Crystal & Case & Theory & Remark & ⁶⁷Zn quadrupolar coupling constant C_Q [MHz] & EFG asymmetry parameter η \\
\hline
amorphous InGaZnO4 (cooled at 3 K/ps) & Zn atom (bonded to 5 O at 1.97 to 2.12 Å), defect-free, quenched sample 1 & r²SCAN & such values missed their lab check; a learned potential made the glass & 18.6 & 0.84 \\